crystal  symmetry  method  result  experiment
Sr₂VO₄  P1̄, No. 2  r²SCAN+U  density 5.21 g/cm³  -
TeSeO₄  Cc, No. 9  r²SCAN+rVV10  density 4.94 g/cm³; energy above competing phases -5 meV/atom; cohesive energy 3.70 eV/atom  density = 4.927 g/cm³ (X-ray diffraction)
Hf₇VO₁₆  Fm3̄m, No. 225  r2SCAN meta-GGA  density 10.20 g/cm³; energy above competing phases 142 meV/atom; cohesive energy 7.46 eV/atom  -
tetraarsenic trisulfide  R3̄m, No. 166  r²SCAN+rVV10  density 4.35 g/cm³; energy above competing phases 90 meV/atom; cohesive energy 3.12 eV/atom  As4S3 (dimorphite, Pnma): density = 3.6 g/cm³ (calculated from X-ray cell)
ErWB₄  Pbam, No. 55  r2SCAN meta-GGA  density 10.47 g/cm³; energy above competing phases -50 meV/atom  -
MgB  R3̄m, No. 166  r2SCAN meta-GGA  density 2.31 g/cm³; energy above competing phases 11 meV/atom; cohesive energy 4.08 eV/atom; states at Fermi level 0.22 per eV per atom  -
Heusler ScPt₂Sn  -  r2SCAN meta-GGA  density 12.98 g/cm³; energy above competing phases 97 meV/atom; cohesive energy 5.59 eV/atom; states at Fermi level 0.47 per eV per atom  -
TlTeF₅  Pnma, No. 62  r²SCAN+rVV10  density 6.08 g/cm³; energy above competing phases -86 meV/atom; cohesive energy 3.58 eV/atom  -
Pd₈ZnSb₂  Immm, No. 71  r2SCAN meta-GGA  density 10.74 g/cm³; energy above competing phases 18 meV/atom; cohesive energy 3.99 eV/atom; states at Fermi level 0.28 per eV per atom  -
Ba₂Ir₃O₈  C2/m, No. 12  r²SCAN+rVV10  density 8.38 g/cm³; energy above competing phases 63 meV/atom; cohesive energy 5.46 eV/atom  -
SrCa₂CdO₄  R3̄m, No. 166  r2SCAN meta-GGA  density 4.98 g/cm³; energy above competing phases 25 meV/atom; cohesive energy 4.95 eV/atom  -
sapphire (alumina)  -  r2SCAN meta-GGA  density 3.98 g/cm³; cohesive energy 6.45 eV/atom  density = 3.9 g/cm³ (trigonal), cohesive energy = 6.38 eV per atom (rhombohedral, atomization enthalpy at 298 K, thermochemical cycle)